Calculated properties

According to r2SCAN, Ta4Cr (#166) (remark: without LO-TO splitting) has a highest phonon wavenumber at q = 0 (without LO–TO splitting) of 227 cm-1.

At the PBEsol+D3(BJ) level, Li6PN (#164) (periodic 2/2 multilayer) shows a volume of 11.1 Å³ per atom.

According to LDA, RbLiZnSe2 (#119) has a volume of 22.4 Å³ per atom.

According to r²SCAN+D4, CuBSSe (#24) has a ΔH_f of -0.35 eV/atom.